DFT results

crystal & symmetry & case & functional & remark & density of states within about 0.4 eV of the Fermi energy [states/eV per atom] \\
\hline
WTaSi₄ & C2/m & neutral vacant Ta site, 36-atom cell & HSE06 & - & 0.233 \\
Ga₉In₂Ag & P4/mmm & neutral vacant Ga site (site 2 of 4), 24-atom cell & r²SCAN+D3(BJ)-ATM & - & 0.371 \\
AlCuRu₄Mo₂ & R3̄m & neutral Mo-on-Ru antisite defect (8-fold site), 32-atom cell & PBEsol & - & 0.488 \\
Al₆CuRu & P2/m & neutral vacant Cu site, 32-atom cell & N12 & - & 0.424 \\
Ni₇W & P6̄m2 & neutral W-on-Ni antisite defect (site 3 of 3), 24-atom cell & HISS & doubtful: the average over energy may be far from the value at the Fermi level itself, and can even change the other way & 0.533 \\
NiNb₃ & Pm3̄n & - & rMS-RPBEl & - & 1.127 \\
Rh₇ScCa₂P₃ & I4̄m2 & - & r²SCAN+D3(BJ) & - & 0.557 \\
Lu₂MgGe₂ & P4/mbm & Ga substituting for Ge, 1 in 12 & PBEsol & - & 0.339 \\
GaPtSc & P31m & - & HSE06 & - & 0.464 \\
Ba4Mo2S5O3 & C2/m & - & SOGGA & - & 0.452 \\
SnZr₃N & Cmcm & Ge substituting for Sn, 1 in 6 & PBEsol & - & 0.491 \\
InMg₇ & P6̄m2 & Sn substituting for Mg (site 2 of 3), 1.59% Sn & PBEsol+D3(BJ) & - & 0.428 \\
NbSi₃C₄ & Pm & - & mBEEF & - & 0.178 \\
Cu3Si & Pmmn & Ag substituting for Cu (site 1 of 2), 1 in 24 & PBEsol & - & 0.262 \\
Co₄Ir₂VTa₃ & Amm2 & - & SCAN+rVV10 & - & 0.817 \\
TiSc₃N₄ & Cmmm & O substituting for N (next to 5 Sc and 1 Ti), 1 in 16 & OFR2 & - & 0.218 \\